3C-silicon carbide (F4̄3m, cubic), substitutional Al impurity at the C site (Al_C), charge +3, 2 unpaired electrons, Al relaxed off the site, like an interstitial beside a vacancy, no free-carrier scattering, 1e20 defects/cm³ | PBEsol (partly with r2SCAN force constants) + T-matrix and Boltzmann transport (remark: the same calculation in r2SCAN missed its lab check on dopants that give free carriers; the defect's scattering is probably a little low; leaves out scattering by the defect's spin or reorientation; may not be converged in the phonon mesh; from a small supercell, whose images affect the defect strongly) | lattice thermal conductivity at 300 K with defect scattering from force-constant changes only 160 W/m-K